Calculated properties

| compound | symmetry | method | result |
|---|---|---|---|
| BaCd2Al | Cmcm | PBEsol | crystallographic density Dx 6.130 g/cc; average distance from each atom to its closest neighbor 3.002 Å; unit cell dimension a 4.949 Å; cell parameter along the b axis 11.53 Å; c-axis lattice parameter 7.388 Å; mean distance between the cadmium site and the 4 closest atoms 2.943 Å |
| NO₂ScSi | #74 | HSE06 | crystallographic density Dx 4.492 g/cc; average distance from each atom to its closest neighbor 1.861 Å; unit cell dimension a 4.936 Å; cell parameter along the b axis 7.103 Å; c-axis lattice parameter 5.021 Å; mean distance between the scandium site and the 5 closest atoms 2.199 Å |